Computed values

- SiO₂(101) (α-cristobalite, single SiOH: 4.9 nm⁻²), surface O atom (bonded to Si, and to Al of the adsorbate; 0.4 Å below the adsorbate-free surface's top heavy atom) beside the adsorbed product of the step Al-O-H* + Hf(NMe2)4 → Al-O-Hf(NMe2)3* + HNMe2 (earlier: AlMe3 monomer binds at O-H and loses Me as CH4, then H2O replaces the grafted group's Me with OH, releasing CH4 (twice)), coverage 0.61 per nm²: PBEsol ΔSCF on r2SCAN+rVV10 geometries (remark: its lab check passed, but had no case like this; the product may have lower forms) E_B(O 1s) (adsorbate-free surface E_vac = 0, calibrated to one experimental line) 536.92 eV, O 1s BE shift from the substrate signal -1.03 eV
- bare (110)-oriented molybdenum surface, O atom (in C5MoO5; bonded to C, and to 2 Mo of the surface) of the adsorbed product of the step Mo(CO)6 → Mo(CO)5* + CO*, coverage 0.89 per nm²: RPBE ΔSCF on r2SCAN+rVV10 geometries (remark: its lab check passed, but had no case like this; the product may have lower forms) O 1s XPS peak position on a Fermi-referenced binding-energy scale calibrated with one measured line 531.30 eV
- hydroxyl-covered monoclinic HfO₂(1̄11) with OH densities of 2.3 nm⁻² (terminal) and 2.3 nm⁻² (bridging), O atom (bonded to C and Al, and to Hf of the surface) of intact adsorbed AlMe2(OiPr), coverage 0.76 per nm²: PBEsol ΔSCF on r2SCAN+rVV10 geometries (remark: its lab check passed, but had no case like this) E_B(O 1s) (adsorbate-free surface E_vac = 0, calibrated to one experimental line) 536.45 eV, O 1s BE shift from the substrate signal 1.10 eV
- amorphous SiO2 between TiN(001) electrodes with 1.7 more O per nm², O atom (bonded to 1 Si at 1.60 Å and 1 Ti at 1.88 Å with an angle of 142°; 1.9 Å into the amorphous SiO2 from the electrode's outer plane) in a stack: r2SCAN ΔSCF (remark: atoms' shifts narrowly missed their lab check; one small model of the interface; the oxide's binding energies are probably too high) Fermi-level-referenced O 1s binding energy (calibrated with one measured line) 530.52 eV